Task: estimate the LDA result for CsTlNaYCl6 in F-43m (remark: doubtful).
Answer: directionally averaged hole effective mass (harmonic mean) 1.567 m₀

Task: estimate the LDA result for orthorhombic Al₂GaBN₄ in No. 44.
Answer: directionally averaged hole effective mass (harmonic mean) 1.345 m₀

Task: estimate the GGA-PBEsol result for tetragonal SnZrS₄ in No. 115.
Answer: directionally averaged hole effective mass (harmonic mean) 0.651 m₀

Task: estimate the r2SCAN+rVV10 result for triclinic SnC₂N₂O₂ in No. 2.
Answer: directionally averaged hole effective mass (harmonic mean) 1.124 m₀

Task: estimate the r²SCAN result for orthorhombic MgPb₃S₄ in No. 25.
Answer: directionally averaged hole effective mass (harmonic mean) 0.189 m₀

Task: estimate the GGA-PBEsol result for lapieite (NiCuSbS₃) (biaxially strained by +0.5% in the (001) plane) (remark: doubtful: the gap is so narrow that the bands may be inverted).
Answer: directionally averaged hole effective mass (harmonic mean) 0.570 m₀

Q: What does r²SCAN give for monoclinic CdAg₂SiS₂Se₂ in No. 5?
A: The directionally averaged hole effective mass (harmonic mean) is 1.019 m₀ and the median optical transition energy E_med is 5.481 eV.

Task: estimate the r²SCAN result for orthorhombic AgCuC₄N₆ in No. 38 (biaxially strained by +1% in the (001) plane) (remark: doubtful).
Answer: directionally averaged hole effective mass (harmonic mean) 6.123 m₀

Task: estimate the r²SCAN result for monoclinic Ga₆BN₂As₅ in No. 8.
Answer: directionally averaged hole effective mass (harmonic mean) 0.124 m₀

Q: What does r²SCAN give for monoclinic Tl₂ScYSe₄ in No. 10?
A: The directionally averaged hole effective mass (harmonic mean) is 0.267 m₀, the polycrystalline shear modulus in the Voigt-Reuss-Hill approximation is 26.61 GPa, the E_Hill is 66.80 GPa, the Voigt-Reuss-Hill Poisson ratio ν_VRH is 0.255 and the longitudinal acoustic velocity (polycrystalline average) is 3.546 km/s.

Q: What does GGA-PBEsol give for orthorhombic WSnBa₂S₆ in No. 31 (remark: doubtful: the gap is so narrow that the bands may be inverted)?
A: The directionally averaged hole effective mass (harmonic mean) is 0.915 m₀.

Q: What does r²SCAN give for hexagonal Al₃ScC₃ in No. 194 (remark: doubtful: the gap is so narrow that the bands may be inverted)?
A: The directionally averaged hole effective mass (harmonic mean) is 0.328 m₀.

Q: What does SCAN give for trigonal Zn₂CdPbSe₄ in No. 156?
A: The directionally averaged hole effective mass (harmonic mean) is 0.658 m₀.

Q: What does r²SCAN give for tetragonal Pb₅Ba₃O₈ in No. 107?
A: The directionally averaged hole effective mass (harmonic mean) is 1.894 m₀ and the median optical transition energy E_med is 5.434 eV.

Q: What does r²SCAN give for a two-dimensional crystal of Sn₃S₄Se₂ (under an in-plane biaxial strain of +3%)?
A: The directionally averaged hole effective mass (harmonic mean) is 0.463 m₀, the strain-induced change in total energy is 19.19 meV atom⁻¹ and the mean in-plane 2D stress (positive = tensile) is 2.429 N/m.

Task: estimate the GLLB-SC result for TlLi2BiCl6 in R-3 (at 0.5 GPa).
Answer: directionally averaged hole effective mass (harmonic mean) 0.893 m₀

Q: What does r²SCAN give for NiAg2Mn2O6 in R-3 (remark: not the ground state; doubtful)?
A: The directionally averaged hole effective mass (harmonic mean) is 2.308 m₀.

Q: What does WC give for monoclinic InCdCsP₂ in No. 12?
A: The directionally averaged hole effective mass (harmonic mean) is 0.794 m₀.

Q: What does mBJ give for CaPdO3 in P63/mmc (at 12 GPa)?
A: The directionally averaged hole effective mass (harmonic mean) is 2.396 m₀.

Task: estimate the GGA-PBEsol result for rhombohedral ordered PbS₀.₆Se₀.₂Te₀.₂ in No. 160 (remark: doubtful: the gap is so narrow that the bands may be inverted).
Answer: directionally averaged hole effective mass (harmonic mean) 0.108 m₀

Q: What does MS0 give for tetragonal Lu₂Ba₃O₆ in No. 139?
A: The directionally averaged hole effective mass (harmonic mean) is 1.520 m₀.

Task: estimate the AM05 result for monoclinic HgCs₂Se₂ in No. 12.
Answer: directionally averaged hole effective mass (harmonic mean) 0.818 m₀

Task: estimate the LDA result for Li3SbS3 in R-3 (+2% biaxial strain in the (0001) plane, other dimensions held).
Answer: directionally averaged hole effective mass (harmonic mean) 0.917 m₀

Task: estimate the GGA-PBEsol result for monoclinic ordered Sn₁.₅Si₁.₅N₄ in No. 5 (+0.5% uniaxial deformation along [001]).
Answer: directionally averaged hole effective mass (harmonic mean) 1.438 m₀, strain-induced change in total energy 0.117 meV atom⁻¹ and uniaxial tensile stress (negative in compression) 0.695 GPa

Q: What does GFN1-xTB (tight binding) give for orthorhombic ordered W₀.₇₅Mo₀.₂₅S₂ in No. 44 (pressure: 4 GPa)?
A: The directionally averaged hole effective mass (harmonic mean) is 0.659 m₀.

Task: estimate the GLLB-SC result for cubic TlBiF₆ in No. 225 (remark: doubtful: the differences between the cells may be largely numerical noise or rounding).
Answer: directionally averaged hole effective mass (harmonic mean) 0.836 m₀

Q: What does r²SCAN give for monoclinic AlScLa₂O₆ in No. 12?
A: The directionally averaged hole effective mass (harmonic mean) is 1.485 m₀.

Q: What does rVV10 give for cubic Ne in No. 225 (remark: doubtful: two programs disagree under rVV10)?
A: The directionally averaged hole effective mass (harmonic mean) is 5.580 m₀.

Task: estimate the r²SCAN result for rhombohedral PTlF₆ in No. 148.
Answer: directionally averaged hole effective mass (harmonic mean) 4.171 m₀

Task: estimate the r2SCAN+D3(BJ) result for α-NO₂.
Answer: directionally averaged hole effective mass (harmonic mean) 2.078 m₀ and median optical transition energy E_med 5.792 eV

Task: estimate the HSE12s+SOC result for CuAgSbO3 in Pc (remark: doubtful).
Answer: directionally averaged hole effective mass (harmonic mean) 3.213 m₀

Q: What does GGA-PBEsol give for Sr3WO6 in Fm-3m (on the lattice of Ba3WO6) (remark: doubtful)?
A: The directionally averaged hole effective mass (harmonic mean) is 1.965 m₀.